Task: estimate the r2SCAN result for diffusion of the interstitial Cu along the Σ9 (221)[1-10] symmetric tilt grain boundary in rock-salt TiN (remark: not checked against measurements).
Answer: defect segregation energy, E_seg, from the TiN bulk to the boundary (negative for attraction) -6.41 eV